Computed values

Task: estimate the hybrid DFT (HSE06) result for holes in Dy2NiAs2 [No. 194].
Answer: Seebeck coefficient at 300 K (doping 1e+18 per cm³) -10 μV/K, Seebeck coefficient at 300 K (doping 1e+19 per cm³) -10 μV/K, Seebeck coefficient at 300 K (doping 1e+20 per cm³) -9 μV/K and Seebeck coefficient at 300 K (doping 1e+21 per cm³) 1 μV/K

Task: estimate the r²SCAN+rVV10 result for SbSiSe3 [No. 148].
Answer: rms displacement along one axis at 298 K (Sb) 0.138 Å, rms displacement along one axis at 298 K (Si) 0.115 Å and rms displacement along one axis at 298 K (Se) 0.126 Å

Task: estimate the r²SCAN + spin-orbit coupling result for electrons in ThGeO4 [I41/a].
Answer: Seebeck coefficient at 600 K (doping 1e+18 per cm³) -562 μV/K, Seebeck coefficient at 600 K (doping 1e+19 per cm³) -366 μV/K, Seebeck coefficient at 600 K (doping 1e+20 per cm³) -196 μV/K and Seebeck coefficient at 600 K (doping 1e+21 per cm³) -119 μV/K

Task: estimate the DFT (r2SCAN) result for BaYGa3O7 [No. 35] (remark: has imaginary modes; without LO-TO splitting).
Answer: top optical phonon 812 cm⁻¹

Task: estimate the r²SCAN + spin-orbit coupling result for holes in Ca2Al2O5 [Ima2].
Answer: Seebeck coefficient at 300 K (doping 1e+18 per cm³) 596 μV/K, Seebeck coefficient at 300 K (doping 1e+19 per cm³) 398 μV/K, Seebeck coefficient at 300 K (doping 1e+20 per cm³) 201 μV/K and Seebeck coefficient at 300 K (doping 1e+21 per cm³) 43 μV/K

Task: estimate the HSE06 + spin-orbit coupling result for holes in forsterite (Mg2SiO4) [Pnma].
Answer: Seebeck coefficient at 300 K (doping 1e+18 per cm³) 608 μV/K, Seebeck coefficient at 300 K (doping 1e+19 per cm³) 410 μV/K, Seebeck coefficient at 300 K (doping 1e+20 per cm³) 220 μV/K and Seebeck coefficient at 300 K (doping 1e+21 per cm³) 74 μV/K

Task: estimate the DFT (r2SCAN) result for the Ti 2p core level of Ti3InN [Pm-3m] (reference: titanium, in space group 194).
Answer: binding energy from the Fermi level 453.90 eV, binding energy shift 0.10 eV, initial state part of the shift 0.21 eV and screening part of the shift -0.10 eV

Q: What does DFT (r2SCAN) give for BaY2Si3O10 [No. 11]?
A: The strongest infrared line is 902 cm-1, the strongest infrared line's intensity is 1866 km/mol, the total infrared intensity is 12441 km/mol and the highest polar longitudinal frequency is 1084 cm-1.

Q: What does r²SCAN+rVV10 give for ZnBeTe2 [Pmn21]?
A: The rms displacement along one axis at 298 K (Zn) is 0.114 Å, the rms displacement along one axis at 298 K (Be) is 0.109 Å and the rms displacement along one axis at 298 K (Te) is 0.095 Å.

Q: What does DFT (r2SCAN) give for double perovskite Ca2InTaO6 (at 600 K)?
A: The lattice thermal conductivity within one 100 nm grain (a) is 2.4 W/(m K), the lattice thermal conductivity within one 100 nm grain (b) is 2.3 W/(m K) and the lattice thermal conductivity within one 100 nm grain (c) is 2.5 W/(m K).

Q: What does r²SCAN + spin-orbit coupling give for holes in Ca2Pd(PO4)2 [No. 12] (remark: The holes are so heavy that they may hop rather than move in bands, which the calculation assumes)?
A: The Seebeck coefficient at 900 K (doping 1e+18 per cm³) is 816 μV/K, the Seebeck coefficient at 900 K (doping 1e+19 per cm³) is 618 μV/K, the Seebeck coefficient at 900 K (doping 1e+20 per cm³) is 419 μV/K and the Seebeck coefficient at 900 K (doping 1e+21 per cm³) is 217 μV/K.

Q: What does HSE06 + spin-orbit coupling give for holes in C12H10Cl2HgN2O4 [P-1]?
A: The Seebeck coefficient at 900 K (doping 1e+18 per cm³) is 705 μV/K, the Seebeck coefficient at 900 K (doping 1e+19 per cm³) is 507 μV/K, the Seebeck coefficient at 900 K (doping 1e+20 per cm³) is 308 μV/K and the Seebeck coefficient at 900 K (doping 1e+21 per cm³) is 109 μV/K.

Q: What does DFT (r2SCAN) give for CsAs3O8 [No. 15]?
A: The mean phonon frequency (Cs) is 52 cm-1, the mean phonon frequency (As) is 318 cm-1 and the mean phonon frequency (O) is 498 cm-1.

Q: What does DFT (r2SCAN) give for Sr3Mg2Cu2P4 [No. 164]?
A: The highest polar longitudinal frequency is 370 cm-1.

Q: What does r²SCAN+U give for CuFeAlO4 [No. 4] (at 600 K)?
A: The frequency below which heat is carried (50%) is 67 cm-1 and the frequency below which heat is carried (90%) is 138 cm-1.

Task: estimate the r²SCAN+U result for trirutile Cr2TeO6.
Answer: energy of formation -1.9 eV per atom